Simulation summary

4H-silicon carbide (space group No. 186), C–O complex (CSi–OC), 4H polytype, charge +1, spin 1/2, on the hexagonal site of C and the quasi-cubic site of Si, about Cs symmetry, nucleus: C with 3 C at 1.56 to 1.57 Å, part of the defect and with the most spin | HSE06 | principal ¹³C hyperfine coupling constant of smallest magnitude 45.4 MHz | intermediate-magnitude principal value of the ¹³C hyperfine tensor 45.4 MHz | principal ¹³C hyperfine coupling constant of largest magnitude 230 MHz | core contribution to A_iso(¹³C) -74.2 MHz
C (space group Fd-3m), N on C's site next to S on C's site, charge 0, spin 1/2, about Cs symmetry, nucleus: C with 4 C at 1.53 to 1.58 Å, 2.95 Å from the atom with the most spin, mean of 2 alike | HSE06 (remark: this charge is never the stable one) | principal ¹³C hyperfine coupling constant of smallest magnitude 48.5 MHz | intermediate-magnitude principal value of the ¹³C hyperfine tensor 49.0 MHz | principal ¹³C hyperfine coupling constant of largest magnitude 51.4 MHz | core contribution to A_iso(¹³C) 0.79 MHz